LDA run on InGaZnO4 (IGZO) (R3m, rhombohedral), (11-20)-oriented surface, 5.0 Å film (remark: doubtful: the cells may differ in a second way, such as a distortion that only some of them made, so their differences needn't come from the stated change) finished: ionization potential (IP) = 6.05 eV
SevenNet-0 (machine-learned potential) run on beta-AlGaO3, (0 0 1)-oriented surface, 22.2 Å film finished: specific surface energy = 1.08 J m-2
r2SCAN run on AlGaIn2As4 (Cm, monoclinic) finished: calculated Eg (direct) = 0.739 eV
HSEsol run on Sc4SeS5, two-dimensional (2D) nanosheet (remark: doubtful) finished: ionization potential (IP) = 7.15 eV
PBEsol run on NiPt2CoSi4 (Pm, monoclinic), Cu_Ni, 1 in 4 finished: DOS within ~0.4 eV of EF = 0.265 states/eV per atom
PBEsol run on SnPbSSe (R3m, rhombohedral), (11-20)-oriented surface, 8.4 Å film finished: average nearest-neighbour interatomic distance = 2.693 Å, film thickness measured between the outermost atomic centers = 6.462 Å, smallest interatomic separation = 2.625 Å
revPBE run on Mo4S3Te5 (Cm, monoclinic) finished: calculated maximum bandgap in the neighbourhood of the Fermi energy = 0.572 eV, calculated energy gap between occupied and unoccupied states = 0.572 eV
PET-OMAD-S (machine-learned potential) run on Sn4GeCSi10 (Pm) finished: ΔHf = 0.20 eV/atom